Calculated properties

r2SCAN+rVV10 run on La4BiTeS2 [Imma] finished: occupied Bi 6p band center relative to the Fermi level = -2.18 eV, Te 5s PDOS per atom integrated over occupied states = 1.6, occupied Te 5s band center relative to the Fermi level = -11.96 eV, Te 5p PDOS per atom integrated over occupied states = 4.4, occupied Te 5p band center relative to the Fermi level = -3.67 eV, S 3p PDOS per atom integrated over occupied states = 4.5
r2SCAN+rVV10 run on YbSc2Bi [Cmcm] finished: occupied Bi 6s band center relative to the Fermi level = -11.38 eV, Bi 6p PDOS per atom integrated over occupied states = 3.9, occupied Bi 6p band center relative to the Fermi level = -2.93 eV
r2SCAN run on Y6IrSe3S2 [C2/m] finished: occupied S 3p band center relative to the Fermi level = -5.41 eV
r2SCAN+rVV10 run on La2Bi2TeSe [P4mm] finished: occupied Se 4p band center relative to the Fermi level = -2.46 eV
r2SCAN+rVV10 run on Sr5Sn2Bi6 [Pbam] finished: occupied Bi 6p band center relative to the Fermi level = -1.96 eV
r2SCAN+rVV10 run on InSbS2 [R-3m] finished: occupied Sb 5p band center relative to the Fermi level = -2.83 eV, S 3p PDOS per atom integrated over occupied states = 4.6, occupied S 3p band center relative to the Fermi level = -3.38 eV
r2SCAN run on YCo4As2 [P42/mnm] finished: occupied As 4p band center relative to the Fermi level = -4.50 eV
r2SCAN+rVV10 run on AgGa4Se7 [Pmn21] finished: occupied Se 4p band center relative to the Fermi level = -2.68 eV
r2SCAN run on NiInTiS3 [P21/m] finished: occupied Ti 3d band center relative to the Fermi level = -2.99 eV, S 3p PDOS per atom integrated over occupied states = 4.6, occupied S 3p band center relative to the Fermi level = -3.91 eV
r2SCAN+rVV10 run on LaSbSe [Imm2] finished: occupied Sb 5p band center relative to the Fermi level = -2.65 eV, Se 4p PDOS per atom integrated over occupied states = 4.6, occupied Se 4p band center relative to the Fermi level = -2.76 eV
r2SCAN run on Y2Al2Ge2C [I4/mmm] finished: occupied Ge 4p band center relative to the Fermi level = -2.44 eV, C 2p PDOS per atom integrated over occupied states = 3.7, occupied C 2p band center relative to the Fermi level = -3.95 eV
r2SCAN+rVV10 run on Ba2PdZrSe5 [Cmc21] finished: occupied Se 4p band center relative to the Fermi level = -2.45 eV
r2SCAN+rVV10 run on K3Pu3SnS8 [R-3m] finished: occupied Sn 5s band center relative to the Fermi level = -7.74 eV, Sn 5p PDOS per atom integrated over occupied states = 1.8, S 3p PDOS per atom integrated over occupied states = 4.7, occupied S 3p band center relative to the Fermi level = -2.96 eV
r2SCAN+rVV10 run on La3Sb2S [Immm] finished: occupied Sb 5p band center relative to the Fermi level = -2.36 eV, S 3p PDOS per atom integrated over occupied states = 4.6, occupied S 3p band center relative to the Fermi level = -4.27 eV
r2SCAN+rVV10 run on La3AsS2 [Immm] finished: occupied As 4p band center relative to the Fermi level = -2.71 eV, S 3p PDOS per atom integrated over occupied states = 4.5, occupied S 3p band center relative to the Fermi level = -4.53 eV
r2SCAN+rVV10 run on Y4SbAsTe2 [P2/m] finished: occupied As 4s band center relative to the Fermi level = -11.44 eV, As 4p PDOS per atom integrated over occupied states = 4.0, occupied As 4p band center relative to the Fermi level = -3.35 eV, Te 5s PDOS per atom integrated over occupied states = 1.6, occupied Te 5s band center relative to the Fermi level = -12.59 eV, Te 5p PDOS per atom integrated over occupied states = 4.6
r2SCAN run on Sc4Ta2Ge3C3 [C2/c] finished: occupied Ge 4p band center relative to the Fermi level = -2.91 eV, C 2p PDOS per atom integrated over occupied states = 3.4, occupied C 2p band center relative to the Fermi level = -3.34 eV
r2SCAN run on Y4SbAsS2 [P2/m] finished: occupied As 4s band center relative to the Fermi level = -11.33 eV, As 4p PDOS per atom integrated over occupied states = 4.0, occupied As 4p band center relative to the Fermi level = -3.20 eV, S 3p PDOS per atom integrated over occupied states = 4.7, occupied S 3p band center relative to the Fermi level = -5.26 eV
r2SCAN run on La2MgNi3P4 [P-4m2] finished: occupied P 3p band center relative to the Fermi level = -4.12 eV
r2SCAN+rVV10 run on Y6Ge2AsTe3 [C2/m] finished: occupied As 4s band center relative to the Fermi level = -11.20 eV, As 4p PDOS per atom integrated over occupied states = 4.0, occupied As 4p band center relative to the Fermi level = -3.10 eV, Te 5s PDOS per atom integrated over occupied states = 1.6, occupied Te 5s band center relative to the Fermi level = -12.25 eV, Te 5p PDOS per atom integrated over occupied states = 4.6
r2SCAN+rVV10 run on Y5Te5S2 [C2/m] finished: occupied S 3p band center relative to the Fermi level = -4.54 eV
r2SCAN run on Ta2Nb4C3P3 [C2/c] finished: occupied P 3p band center relative to the Fermi level = -4.42 eV
r2SCAN+rVV10 run on La5BiSb4 [R-3m] finished: occupied Bi 6p band center relative to the Fermi level = -1.51 eV, Sb 5s PDOS per atom integrated over occupied states = 1.5, occupied Sb 5s band center relative to the Fermi level = -8.48 eV, Sb 5p PDOS per atom integrated over occupied states = 3.8, occupied Sb 5p band center relative to the Fermi level = -1.67 eV
r2SCAN run on LiNiUS3 [P21/m] finished: occupied S 3p band center relative to the Fermi level = -3.56 eV
r2SCAN run on Zn4TlP3 [R-3m] finished: occupied P 3p band center relative to the Fermi level = -3.12 eV
r2SCAN run on Y4CTe2Se [P2/m] finished: occupied Te 5p band center relative to the Fermi level = -3.65 eV, Se 4p PDOS per atom integrated over occupied states = 4.6, occupied Se 4p band center relative to the Fermi level = -4.96 eV
r2SCAN+rVV10 run on Y8P3Te3S [R-3m] finished: occupied Te 5p band center relative to the Fermi level = -4.07 eV, S 3p PDOS per atom integrated over occupied states = 4.7, occupied S 3p band center relative to the Fermi level = -5.23 eV
r2SCAN run on Ac2Fe2Si2C [C2/m] finished: occupied Si 3p band center relative to the Fermi level = -2.66 eV, C 2p PDOS per atom integrated over occupied states = 3.2, occupied C 2p band center relative to the Fermi level = -3.39 eV
r2SCAN+rVV10 run on Hf4SiTe5 [C2/m] finished: occupied Te 5p band center relative to the Fermi level = -3.04 eV
r2SCAN+rVV10 run on U3HfSb5 [P63/mcm] finished: occupied Sb 5s band center relative to the Fermi level = -9.69 eV, Sb 5p PDOS per atom integrated over occupied states = 3.3, occupied Sb 5p band center relative to the Fermi level = -3.03 eV
r2SCAN+rVV10 run on KAg2AmTe4 [I4mm] finished: occupied Am 5f band center relative to the Fermi level = -0.42 eV, Te 5s PDOS per atom integrated over occupied states = 1.8, occupied Te 5s band center relative to the Fermi level = -11.40 eV, Te 5p PDOS per atom integrated over occupied states = 4.5, occupied Te 5p band center relative to the Fermi level = -2.94 eV
r2SCAN run on HfTi3As4 [P3m1] finished: occupied As 4p band center relative to the Fermi level = -3.85 eV